Simulation summary

## PtPd2Ni3Si3 (space group Amm2, No. 38)
WC results
density of states within about 0.2 eV of the Fermi level: 0.252 states/eV per atom